Simulation summary

With r2SCAN+rVV10, we obtain for the etch step (*O)3Si(CH3) + HF(g) + NH3(g) → (*O)2SiF(CH3) + *OH + NH3(g) (HF breaking the Si-O back bond, with NH3 as the proton's relay) on amorphous SiO2 with 4.1 Si-CH3 per nm² (at the Si that starts bonded to O at 1.61, O at 1.64, O at 1.66 and C at 1.84 Å, whose 1.66 Å bond breaks, 1.45 nm² cell) (remark: not checked against measurements; a better way to the gas may need less; may include the release of crowding strain; one patch of a glass that a learned potential made; one site of one small amorphous model) an E_des of the gaseous product of 0.77 eV.